First-principles data

amorphous InGaZnO₄ generated with a cooling rate of 270 K/ps, Zn atom (neighbours O at 1.93, 2.01 and 2.02 Å; H at 1.65 Å; nearest metal Zn at 2.98 Å; 1.65 Å from the defect) at an O vacancy holding one H (charge +1; as H on metal; the missing O was bonded to 1 In and 2 Zn; nearest metals Zn at 1.8 Å, In at 2.2 Å, Zn at 2.3 Å, In at 2.8 Å and Ga at 3.1 Å) by DFT-r2SCAN (remark: such values missed their lab check; a learned potential made the glass; includes a lasting rearrangement of the glass) => C_Q(⁶⁷Zn) -13.6 MHz, electric field gradient asymmetry parameter 0.67